Computed values

* AuC$_2$SV$_4$ (space group P$\bar{6}$m2): SevenNet-0 (machine-learned potential) (remark: without LO-TO splitting) highest optical phonon frequency at Γ 547 cm^-1
* AlAu$_4$Pd (space group Amm2), (010) surface, 4.0 Å film: hybrid DFT (HSE06) workfunction 4.8 eV
* InGa2BNP3 (space group P1): DFT-PBEsol formation energy per atom -0.2 eV atom⁻¹
* BaGa$_9$Ir$_2$ (space group P6/mmm), neutral point defect V$_{\mathrm{Ir}}$, 24-atom cell, from the pure elements: vdW-DF (remark: doubtful: it includes the strain energy of another functional's geometry) ΔE$_f$ 0.9 eV
* Cr$_5$MgSe$_8$ (space group F$\bar{4}$3m): hybrid DFT (HSE06) maximum site-projected spin moment 3.814 μ_B
* ordered Hg$_{0.5}$Zn$_{0.5}$S (space group P$\bar{4}$m2), point defect Cl$_{\mathrm{S}}$, 1 in 16: DFT (r2SCAN) substitutional energy 0.4 eV
* AuBe$_{12}$ (space group I4/mmm), point defect Cd$_{\mathrm{Au}}$, 1 in 4: hybrid DFT (HSE06) N(E) within ~0.4 eV of E$_F$ 0.207 states/eV per atom
* Mg2Rh2Zn (space group P4/mbm), (100) surface, 12.9 Å film: HSE12s (remark: doubtful) N(E) within ~0.2 eV of E$_F$ 0.198 states/eV per atom
* Ba$_3$Si$_4$Zn$_4$ (space group Immm), neutral point defect V$_{\mathrm{Zn}}$ (3-fold site), 33-atom cell: AM05 N(E) within ~0.4 eV of E$_F$ 0.369 states/eV per atom
* NbO, (110) film, about 10 Å thick, with Sb for the outermost Nb: vdW-DF2 N(E) within ~0.2 eV of E$_F$ 0.547 states/eV per atom
* Pb6S5Te (space group P2/m): hybrid DFT (HSE06) volume per atom 28 Å3/atom
* Ir$_{10}$NbZr (space group C2/m): DFT-PBEsol isotropic aggregate V$_P$ 5.508 km s⁻¹, S-wave velocity of the polycrystalline material 3.179 km s⁻¹, θ$_D$ from elastic constants 429.3 K
* Al$_2$Cu$_2$NbTa (space group Amm2), neutral point defect V$_{\mathrm{Nb}}$, 36-atom cell, from the pure elements: r2SCAN+SOC (remark: doubtful: it includes the strain energy of another functional's geometry) ΔE$_f$ 3.2 eV
* Se$_2$V (space group P$\bar{6}$m2): HSE06+D3 theoretical band gap 0.7 eV
* rock-salt ZnO (space group Fm-3m): M08-SO theoretical widest DOS gap near the Fermi level E$_F$ 6.042 eV, theoretical E$_{gap}$ (HOMO-LUMO) 6.042 eV; vs lab value: ZnO (phase not stated): band gap = 3.4 eV (Zn-excess phosphor)
* S$_3$Sc$_2$ (space group Fddd), point defect Ru$_{\mathrm{Sc}}$ (site 2 of 2), 1 in 16: DFT (r2SCAN) substitutional energy 5.7 eV